Simulation summary

[DFT-PBEsol] ordered Sn0.5Si0.25Ge0.25O2 (I-4m2): calculated energy gap = 1.64 eV
[DFT-PBEsol] Cd3P2O8 (P-1), cell parameters taken from Cu3P2O8 (remark: doubtful: a control may not isolate what it is meant to, or may not be quite as described): calculated E_g (direct) = 3.017 eV